Calculated properties

| Compound | Case | Functional | Remark | Migration barrier [eV] |
|---|---|---|---|---|
| cubic calcium fluoride | vacancy-mediated zinc diffusion on the calcium sublattice, path: the lowest for long-range travel, charge -2 | DFT-HSE06 | not checked against measurements | 1.63 |